Simulation summary

compound	space group	system	method	remark	result
WAs₂O₇	#14	+2.4% biaxial strain in the (010) plane	LDA	-	energy relative to the unstrained structure 4.797 meV per atom; mean in-plane stress (negative in compression) 2.335 GPa
GaN	-	-1.2% biaxial strain in the (11-20) plane	PET-MAD-S 1.6+D3(BJ) (machine-learned potential)	-	energy relative to the unstrained structure 3.933 meV per atom; mean in-plane stress (negative in compression) -4.719 GPa
ordered Sc₀.₅Al₀.₅N	#33	-1.5% biaxial strain in the (100) plane	SevenNet-0 (machine-learned potential)	doubtful: it relaxed to a cell whose proportions differ from the given one's by over 8%	energy relative to the unstrained structure 3.716 meV per atom; mean in-plane stress (negative in compression) -3.192 GPa
Cd4S3Se	Cm	-3% biaxial strain in the (001) plane	PBE	doubtful	energy relative to the unstrained structure 11.13 meV per atom
TaNbW₂S₈	#65	+4.5% shear strain between [001] and [100]	PET-OMat-S (machine-learned potential)	-	energy relative to the unstrained structure 8.349 meV per atom; τ 3.015 GPa
SbSe3	P4/mmm	+5.4% shear strain between [001] and [100]	PET-OMat-S (machine-learned potential)	-	energy relative to the unstrained structure 1.781 meV per atom; τ 0.456 GPa
HfRhGe	P-62m	+2% biaxial strain in the (0001) plane	PBEsol	doubtful	energy relative to the unstrained structure 7.811 meV per atom
27R-SiC	R3m	+2.4% biaxial strain in the (0001) plane	MACE-MPA-0 (machine-learned potential)	-	energy relative to the unstrained structure 21.16 meV per atom; mean in-plane stress (negative in compression) 12.82 GPa
GeSe	-	ultrathin sheet, -0.8% biaxial strain in its plane	PBEsol	-	energy relative to the unstrained structure 1.316 meV per atom; average in-plane stress (tensile positive) -0.604 N/m
B₂NSb	#156	+2% biaxial strain in the (0001) plane, other dimensions held	SevenNet-0 (machine-learned potential)	doubtful: it relaxed to a cell whose proportions differ from the given one's by over 8%	energy relative to the unstrained structure 9.629 meV per atom; mean in-plane stress (negative in compression) 6.293 GPa
HfZrGe2O8	I-4	-0.75% biaxial strain in the (001) plane	SevenNet-0 (machine-learned potential)	-	energy relative to the unstrained structure 1.556 meV per atom; mean in-plane stress (negative in compression) -3.139 GPa
CuAgCr₂Ti₂S₈	#44	+3% uniaxial strain along [100]	CHGNet 0.3.0 (machine-learned potential)	-	energy relative to the unstrained structure 3.237 meV per atom; applied uniaxial stress (σ > 0 for tension) 1.748 GPa